Calculated properties

With DFT (r2SCAN), we obtain for Mo5Ta7W4 in P-43m a density of states within about 0.4 eV of the Fermi level of 0.635 states/eV per atom and an energy of mixing from WMo3 and WTa3 in the Fm-3m structure of -121.9 meV/atom.
Calculations on Ag substituting for Zn in CaAu2Zn2Ga2 in R-3m (1 in 8) with DFT (r2SCAN) yield a density of states within about 0.4 eV of the Fermi level of 0.340 states/eV per atom.
Calculations on ordered In0.75Al0.25As0.25Sb0.75 in P3m1 with r2SCAN+SOC yield a density of states within about 0.4 eV of the Fermi level of 0.043 states/eV per atom.
With DFT (r2SCAN), we obtain for a Sn-for-Nb substitution in NbVO4 in I-4m2 (x_Sn = 11.1%) a density of states within about 0.4 eV of the Fermi level of 0.319 states/eV per atom, a spin polarisation near the Fermi level of 93.20 %, a net spin moment of the cell of 16.99 μB and a largest spin moment on one atom of 1.589 μB.